Calculated properties

* Ru2Ni3Al5 in Cmmm: GAM density of states within about 0.2 eV of the Fermi energy 0.494 states/eV per atom
* CuAg₈(0001) surface in R3̄, film 6.9 angstroms in thickness: HISS (remark: doubtful) density of states within about 0.2 eV of the Fermi energy 0.230 states/eV per atom
* Sc6PtTe2 in P-62m, (10-10) surface, 13.4 Å film: HSE density of states within about 0.2 eV of the Fermi energy 0.767 states/eV per atom
* ZrRuRhGa in F-43m, (110) surface, 11.0 Å film: r²SCAN density of states within about 0.2 eV of the Fermi energy 0.462 states/eV per atom
* Ga₄CuNi₂Y(112̄0) surface in R3̄m, film 6.1 angstroms in thickness: vdW-DF2 density of states within about 0.2 eV of the Fermi energy 0.450 states/eV per atom
* ZnMgSrGe₂ in I4̄m2: AM05 density of states within about 0.2 eV of the Fermi energy 0.312 states/eV per atom
* Fe5PtPdNi3 in Amm2, (010) surface, 3.6 Å film: r²SCAN density of states within about 0.2 eV of the Fermi energy 0.740 states/eV per atom, largest single-site spin moment (m_max) 3.238 Bohr magnetons
* LaAgCuGe2 in I-4m2, (100) surface, 8.5 Å film: HSE density of states within about 0.2 eV of the Fermi energy 0.409 states/eV per atom
* Zn₂AgPd in Fm3̄m: TM density of states within about 0.2 eV of the Fermi energy 0.309 states/eV per atom, mean magnitude of the group velocity on the Fermi surface 11.43 10⁵ m/s
* NbCoP in P-62m, (10-10) surface, 15.6 Å film: HSE density of states within about 0.2 eV of the Fermi energy 0.605 states/eV per atom
* Bi₂CoLa₄(100) surface in I4/mmm, film 7.4 angstroms in thickness: r²SCAN density of states within about 0.2 eV of the Fermi energy 0.905 states/eV per atom
* Ru₅Mo₂ in R3̄m: vdW-DF3-opt1 density of states within about 0.2 eV of the Fermi energy 1.170 states/eV per atom
* Ni₂La₂Ca(110) surface in Cmmm, film 12.1 angstroms in thickness: HSE density of states within about 0.2 eV of the Fermi energy 0.806 states/eV per atom
* Ir2In5 in C2/c, (001) surface, 3.8 Å film: DFT-LDA density of states within about 0.2 eV of the Fermi energy 0.637 states/eV per atom
* NiPt₂CoFe₄(110) surface in P4mm, film 5.7 angstroms in thickness: r²SCAN density of states within about 0.2 eV of the Fermi energy 0.653 states/eV per atom, largest single-site spin moment (m_max) 3.440 Bohr magnetons
* Sc2MnFeCGe2 in Cm, (010) surface, 9.2 Å film: BLYP density of states within about 0.2 eV of the Fermi energy 0.732 states/eV per atom, spin polarization near the Fermi level -1.34 %, largest single-site spin moment (m_max) 2.406 Bohr magnetons
* PtNb₂(101) surface in I4/mcm, film 8.0 angstroms in thickness: GGA-PBEsol density of states within about 0.2 eV of the Fermi energy 0.994 states/eV per atom
* PdMgF₄, (010) slab, film thickness ca. 13 Å, Miller indices {110} in the underlying tetragonal lattice, Cl substitution at the outermost F positions: r²SCAN density of states within about 0.2 eV of the Fermi energy 0.616 states/eV per atom
* Sc₇Y₃ in C2/m: r²SCAN density of states within about 0.2 eV of the Fermi energy 1.834 states/eV per atom
* Bi₄Ni(101) surface in P4/nbm, film 9.0 angstroms in thickness: DFT-LDA (remark: doubtful) density of states within about 0.2 eV of the Fermi energy 0.496 states/eV per atom
* CuGe₂As₃ in Imm2: r²SCAN density of states within about 0.2 eV of the Fermi energy 0.090 states/eV per atom
* FeSrB(100) surface in P4/nmm, film 9.2 angstroms in thickness: GGA-PBEsol density of states within about 0.2 eV of the Fermi energy 0.809 states/eV per atom, spin polarization near the Fermi level -29.20 %, largest single-site spin moment (m_max) 0.860 Bohr magnetons
* CuPt₂(001) surface in Cmcm, film 9.7 angstroms in thickness: WC density of states within about 0.2 eV of the Fermi energy 1.083 states/eV per atom
* CuRh₄Sc₃(101̄0) surface in R3̄m, film 6.4 angstroms in thickness: GGA-PBEsol density of states within about 0.2 eV of the Fermi energy 0.567 states/eV per atom
* Sn₂TaHf₂Se₁₀ in C2/m, 2D sheet, layer count 2: mBEEF (remark: doubtful: the cells may differ in a second way, such as a distortion that only some of them made, so their differences needn't come from the stated change) density of states within about 0.2 eV of the Fermi energy 0.118 states/eV per atom
* NiCaAsN in P4/nmm: GGA-PBEsol density of states within about 0.2 eV of the Fermi energy 0.429 states/eV per atom, G_H 51.51 GPa, isotropic Young's modulus in the Voigt–Reuss–Hill (VRH) scheme 133.9 GPa, c11 156.4 GPa, c12 71.84 GPa, c13 84.39 GPa
* Co₃MoW₂(110) surface in Pmm2, film 4.3 angstroms in thickness: DFT-LDA density of states within about 0.2 eV of the Fermi energy 1.151 states/eV per atom
* Mo₃W₄(110) surface in C2/m, film 8.6 angstroms in thickness: HSE density of states within about 0.2 eV of the Fermi energy 0.576 states/eV per atom
* Au₄PtY₅ in P4/mmm: optB88-vdW density of states within about 0.2 eV of the Fermi energy 0.627 states/eV per atom
* Ru₂TaTi₃(110) surface in P4/mmm, film 6.5 angstroms in thickness: r2SCAN+SOC density of states within about 0.2 eV of the Fermi energy 0.740 states/eV per atom
* IrTi₄Zr(010) surface in C2/m, film 6.7 angstroms in thickness: GGA-PBEsol density of states within about 0.2 eV of the Fermi energy 1.591 states/eV per atom
* Sn₃Au₃K(001) surface in Pmmn, film 9.3 angstroms in thickness: HSE density of states within about 0.2 eV of the Fermi energy 0.355 states/eV per atom